First-principles data

At the HSE06 level, chalcopyrite cadmium germanium phosphide (+4.5% biaxial strain in the (001) plane, other dimensions held) shows an average nearest-neighbor distance of 2.461 Å, a shortest bond length from Cd to its first coordination sphere of 2.666 Å and a maximum distance from Cd to its first-shell neighbors of 2.666 Å.